First-principles data

Q: What does LDA give for a substitutional Al atom (AlSb) in rhombohedral Sb (1/32 substitution)?
A: The DOS near EF (about ±0.4 eV) is 0.259 states/eV per atom.

Q: What does LDA give for orthorhombic Mn-Al compound MnAl₂ (space group Cmcm) (remark: not the ground state)?
A: The DOS near EF (about ±0.4 eV) is 0.513 states/eV per atom, the spin polarization P close to the Fermi level is -36.27 % and the highest spin moment of any atom is 2.383 Bohr magnetons.

Q: What does TM give for a Mg-on-Pd substitution (MgPd) in MnP-type PdSi (1/16 substitution)?
A: The DOS near EF (about ±0.4 eV) is 0.307 states/eV per atom.

Task: estimate the BEEF-vdW result for a neutral Cu vacancy (next to 4 Ag and 8 Cu) in Ag6Cu5Al (space group Amm2) (36-atom cell).
Answer: DOS near EF (about ±0.4 eV) 0.305 states/eV per atom

Task: estimate the r²SCAN-L result for a neutral Au vacancy (VAu) in tetragonal Y-Rh-Au compound YRhAu₂ (space group P4/mmm) (32-atom simulation cell).
Answer: DOS near EF (about ±0.4 eV) 0.189 states/eV per atom

Q: What does r²SCAN+SOC give for trigonal Mg₃Y₃RhCuZn (space group P3)?
A: The DOS near EF (about ±0.4 eV) is 0.742 states/eV per atom.

Task: estimate the HSE06 result for a Sr-on-La substitution (SrLa) in hexagonal La₂Ni₂GeAs (space group P6̄m2) (1/8 substitution).
Answer: DOS near EF (about ±0.4 eV) 0.466 states/eV per atom

Q: What does PBEsol give for a neutral La vacancy (VLa) in tetragonal MgLaPtGe₂ (magnesium lanthanum platinum germanide) (space group I4̄m2) (25-atom simulation cell)?
A: The DOS near EF (about ±0.4 eV) is 0.323 states/eV per atom.

Task: estimate the HSE06 result for a neutral Si vacancy (VSi) (5-fold site) in tetragonal CaCu₄Si₃ (calcium copper silicide) (space group P4/mmm) (32-atom simulation cell).
Answer: DOS near EF (about ±0.4 eV) 0.275 states/eV per atom

Task: estimate the HSE06 result for an Ir-on-Ru substitution (IrRu) (next to 1 Ag, 7 Al, 2 Co and 4 Ru) in monoclinic Ru-Co-Ag-Al compound Ru₃CoAgAl₅ (space group Cm) (1/9 substitution).
Answer: DOS near EF (about ±0.4 eV) 0.218 states/eV per atom, spin polarization P close to the Fermi level 3.30 %, net spin magnetization integrated over the cell 7.457 Bohr magnetons and highest spin moment of any atom 2.477 Bohr magnetons

Q: What does MS-B86bl give for neutral Fe on the Al site (FeAl) in hexagonal Zr-Fe-Al compound Zr₆FeAl₂ (space group P6̄2m) (27-atom simulation cell)?
A: The DOS near EF (about ±0.4 eV) is 1.096 states/eV per atom.

Q: What does revTPSS give for orthorhombic ordered W₀.₅Mo₀.₅Si₀.₅Ge₁.₅ (space group Amm2)?
A: The DOS near EF (about ±0.4 eV) is 0.208 states/eV per atom.

Task: estimate the r2SCAN result for a neutral Si vacancy (9-fold site) in Zr3Ru2Si4 (space group C2/m) (27-atom cell).
Answer: DOS near EF (about ±0.4 eV) 0.504 states/eV per atom

Q: What does revTPSS give for triclinic Tc₂PdPtO₈ (technetium palladium platinum oxide) (space group P1̄)?
A: The DOS near EF (about ±0.4 eV) is 0.568 states/eV per atom.

Task: estimate the PBEsol result for monoclinic Ta-V-Cr-Rh compound TaV₃CrRh (space group Pm).
Answer: DOS near EF (about ±0.4 eV) 0.765 states/eV per atom and mixing enthalpy with respect to Cmmm V₄CrRh and Cmmm Ta₄CrRh 30.87 meV atom⁻¹

Q: What does r2SCAN give for neutral Ge on the P site (GeP) in tetragonal Ca₂Co₄Ge₃P (space group P4mm) (40-atom simulation cell)?
A: The DOS near EF (about ±0.4 eV) is 0.496 states/eV per atom, the spin polarization P close to the Fermi level is 14.29 %, the net spin magnetization integrated over the cell is 2.917 Bohr magnetons and the highest spin moment of any atom is 0.482 Bohr magnetons.